DFT (r2SCAN) predicts that Cs$_2$MnFeC$_6$N$_6$ (space group Fm-3m, no. 225) has a net magnetic moment of 0.3 μB per atom.